Computed values

hydroxylated (001) surface of monoclinic ZrO₂ with 7.5 bridging OH groups per nm², surface Zr atom (bonded to 7 O, and to N of the adsorbate; 1.4 Å below the adsorbate-free surface's top heavy atom) beside the adsorbed product of the step O-H* + Ta(NMe2)5 → O-Ta(NMe2)4* + HNMe2, θ = 0.93 nm⁻² by PBEsol ΔSCF on r2SCAN+rVV10 geometries (remark: its lab check passed, but had no case like this; the product may have lower forms; less sure for a transition metal in a compound) -> Zr 3d5/2 BE shift from the substrate signal -0.03 eV